Cs$_{3}$Cr$_{2}$Br$_{9}$ (P6$_{3}$/mmc, hexagonal), (0001)-oriented surface, Cs termination above 3 Br | r2SCAN+U+rVV10 | magnetic moment within the atomic spheres of the uppermost Cr atoms: 2.86 Bohr magnetons
TiMnSi$_{2}$ (Pbam, orthorhombic), (110)-oriented surface, 2 Si termination above 2 Ti | r2SCAN | magnetic moment within the atomic spheres of the uppermost Mn atoms: 3.14 Bohr magnetons
gamma-MnS (P63mc), (21-30) surface, ending in MnS over MnS | r2SCAN | magnetic moment within the atomic spheres of the uppermost Mn atoms: 4.02 Bohr magnetons
LiRuF$_{6}$ (R$\bar{3}$, rhombohedral), (10$\bar{1}$4)-oriented surface, F termination above F | r2SCAN | magnetic moment within the atomic spheres of the uppermost Ru atoms: 1.57 Bohr magnetons
Mn$_{5}$Ge$_{3}$ (P6$_{3}$/mcm, hexagonal), (10$\bar{1}$0)-oriented surface, Ge termination above Mn | r2SCAN | magnetic moment within the atomic spheres of the uppermost Mn atoms: 3.51 Bohr magnetons
cupromolybdite (Cu$_{3}$Mo$_{2}$O$_{9}$), (101)-oriented surface, 2 O (out of 3 O) termination above Cu, 2 O (out of 3 O), Mo (out of MoO), O (out of MoO), O (out of 3 O), Mo, O (out of 3 O) and O | r2SCAN | magnetic moment within the atomic spheres of the uppermost Cu atoms: 0.67 Bohr magnetons
Mn$_{3}$Co$_{4}$Si (I4/mmm, tetragonal), (101)-oriented surface, half a layer of Mn termination above Co, Mn, Co and Si | r2SCAN | magnetic moment within the atomic spheres of the uppermost Mn atoms: 3.88 Bohr magnetons
La$_{5}$Cu$_{5}$O$_{13}$ (P4/m, tetragonal), (110)-oriented surface, half a layer of LaCuO termination above O | r2SCAN | magnetic moment within the atomic spheres of the uppermost Cu atoms: 0.20 Bohr magnetons
Gd$_{2}$W$_{4}$O$_{15}$ (P$\bar{1}$, triclinic), (001)-oriented surface, 2 O termination above 2 W | r2SCAN | magnetic moment within the atomic spheres of the uppermost Gd atoms: 6.86 Bohr magnetons
HTT La$_{2}$NiO$_{4}$, (001)-oriented surface, O termination above La | r2SCAN+U | magnetic moment within the atomic spheres of the uppermost Ni atoms: 1.59 Bohr magnetons
trirutile Ta$_{2}$VO$_{6}$, (110)-oriented surface, 2 O termination above O | r2SCAN+U | magnetic moment within the atomic spheres of the uppermost V atoms: 2.09 Bohr magnetons
ScFe$_{6}$Ge$_{6}$ (P6/mmm, hexagonal), (10$\bar{1}$1)-oriented surface, half a layer of Sc termination above Ge | r2SCAN | magnetic moment within the atomic spheres of the uppermost Fe atoms: 2.69 Bohr magnetons